First-principles data

DD-PBE0 on HSE06 geometries run on monoclinic HfO2 (P21/c), Ba on Hf's site next to interstitial H, charge 0, spin 1/2, about C1 symmetry, nucleus: Hf with 7 O at 2.00 to 2.77 Å, 2.77 Å from the atom with the most spin (remark: this charge is never the stable one; the isotropic part lacks core polarization) finished: isotropic hyperfine coupling constant of ¹⁷⁷Hf = -14.3 MHz, axial part (A∥ − A_iso)/2 of the ¹⁷⁷Hf hyperfine tensor = 0.30 MHz